First-principles data

Formula	Case	Functional	Remark	Mean Cl-Y ICOHP (added Cl bonded to 3 Y) [eV]	Mean Cl-Y bond order ICOBI (added Cl bonded to 3 Y)
hydroxyl-terminated bixbyite Y₂O₃(111) (3.1 bridging OH nm⁻²) with an additional 4.1 HCl nm⁻² adsorbed	1.94 nm² surface cell	r²SCAN+rVV10	a rebuilt layer, which a real surface needn't reach; from a provisional projection	-2.10	0.30